{"compound": "LaBiIn₂O₆", "space_group": "Pmn2₁", "method": "DFT (r2SCAN)", "electron effective mass [m0]": 0.97}
{"compound": "Ni₆Cu₇Al", "space_group": "Amm2", "method": "DFT (r2SCAN)", "N(E) within ~0.4 eV of EF [states/eV per atom]": 0.790, "spin polarization near EF [%]": -39.68, "maximum atom-resolved spin moment [μB]": 0.564}
{"compound": "Pd₃AuSn", "system": "(001)-oriented film, slab thickness of about 9 Å, indexed in the ordered cell, Sn atoms nearest the surface replaced with Sb", "method": "hybrid DFT (HSE06)", "calculated electronic band gap [eV]": 0.00}
{"compound": "In₄AlN₅", "space_group": "Cm", "method": "PET-MAD-S 1.6 (machine-learned potential)", "lowest ω_opt(Γ) (< 0 if imaginary) [1/cm]": 95.16}
{"compound": "In3BiTe4", "space_group": "I4/mmm", "system": "neutral Bi vacancy, 32-atom cell, from the pure elements", "method": "DFT (LDA)", "remark": "doubtful: it includes the strain energy of another functional's geometry", "formation energy [eV]": 0.41}
{"compound": "CsHg2InTe4", "space_group": "I222", "system": "neutral Cs vacancy, 32-atom cell", "method": "optPBE-vdW", "net μ_spin per cell [μB]": 0.995, "maximum atom-resolved spin moment [μB]": 0.057}
{"compound": "Pb2Sn4TeSSe4", "space_group": "Cmmm", "method": "DFT (r2SCAN)", "enthalpy of formation [eV/atom]": -0.43}
{"compound": "MgCd₃Zn₂S₆", "space_group": "P31m", "system": "(101̄0)-oriented surface, 17.9 Å thick film", "method": "HSE12", "calculated min. direct gap [eV]": 3.318}
{"compound": "Hf₄CuZn", "space_group": "P4/mmm", "system": "Pt at the Cu position (Pt_Cu), site fraction 1/4", "method": "BEEF-vdW", "N(E) within ~0.4 eV of EF [states/eV per atom]": 0.670}
{"compound": "In2Ga6P3As5", "space_group": "P1", "system": "neutral As-on-Ga antisite (site 4 of 6), 32-atom cell", "method": "DFT (r2SCAN)", "mean radial displacement of the defect's first coordination shell (positive outward) [Å]": 0.134, "maximum host-atom displacement [Å]": 0.167}
{"compound": "Sr3Cu2Ge3", "space_group": "Cmcm", "system": "(010) surface, 11.4 Å film", "method": "DFT (r2SCAN)", "workfunction [eV]": 3.09}
{"compound": "Ir2Cu3Al3", "space_group": "P3m1", "system": "neutral Al vacancy (9-fold site), 32-atom cell", "method": "vdW-DF2", "N(E) within ~0.4 eV of EF [states/eV per atom]": 0.349}
{"compound": "Sc₃Co₂RhPt₆", "space_group": "C2/m", "method": "hybrid DFT (HSE06)", "remark": "doubtful", "V/N [Å^3/atom]": 15.4}
{"compound": "RhNiZn₂", "space_group": "Fm3̄m", "method": "r2SCAN+rVV10", "remark": "doubtful: it includes the strain energy of another functional's geometry", "enthalpy of formation [eV/atom]": -0.36}
{"compound": "Sn₄Ge₃", "space_group": "P1", "system": "neutral Ge-site vacancy (V_Ge) (site 5 of 6), 28-site supercell, μ_Ge at the Ge-rich limit", "method": "DFT (LDA)", "remark": "doubtful: it includes the strain energy of another functional's geometry", "formation energy [eV]": 1.38}
{"compound": "Sr₂MgSb₂", "space_group": "Cmc2₁", "system": "(110)-oriented surface, 9.2 Å thick film", "method": "DFT (r2SCAN)", "E_surf [J/m^2]": 0.83}
{"compound": "CaPdAuAg", "space_group": "I4̄m2", "system": "(100)-oriented surface, 4.2 Å thick film", "method": "HISS", "workfunction [eV]": 3.46}
{"compound": "AgAlTe₂", "space_group": "I4̄2d", "system": "Rh at the Al position (Rh_Al), site fraction 1/8", "method": "r2SCAN+D3(BJ)-ATM", "substitutional energy [eV]": 2.27}
{"compound": "Fr₅Br₂I₃", "space_group": "C2/m", "system": "(110)-oriented surface, 20.3 Å thick film", "method": "r2SCAN+rVV10", "IP [eV]": 5.34}
{"compound": "Cd2Zn3SeSTe3", "space_group": "Cm", "method": "PET-MAD-S 1.6+D3(BJ) (machine-learned potential)", "polycrystalline shear wave velocity [km/s]": 1.884, "θD^el [K]": 208.6}
{"compound": "Sr₂RhGa", "space_group": "R3m", "system": "(112̄0)-oriented surface, 4.3 Å thick film", "method": "vdW-DF-cx", "remark": "doubtful: it includes the strain energy of another functional's geometry", "E_surf [J/m^2]": 0.77}
{"compound": "Eu₂SO₆", "space_group": "C2/c", "system": "neutral H interstitial defect (Hᵢ), 36-atom supercell, elemental reference states", "method": "DFT (r2SCAN)", "formation energy [eV]": -1.10}
{"compound": "Ti₄Fe₂Ir₄Pd₂ZnGa₃", "space_group": "Fmm2", "method": "MACE-MPA-0 (machine-learned potential)", "bulk modulus [GPa]": 185}
{"compound": "Nb₂RuPd₅", "space_group": "Pbam", "system": "neutral Ru-site vacancy (V_Ru), 32-atom supercell", "method": "OFR2", "N(E) within ~0.4 eV of EF [states/eV per atom]": 0.757}